Computed values

HISS run on Pd3Zn [Pm-3m] (remark: doubtful) finished: D(E) averaged from about 0.2 eV below to about 0.2 eV above EF = 0.633 states/eV per atom, mean Fermi speed = 4.498 10⁵ m/s
DFT (LDA) run on YFeB2O6 [R-3] (remark: not the ground state) finished: largest atomic spin magnetic moment = 4.195 Bohr magnetons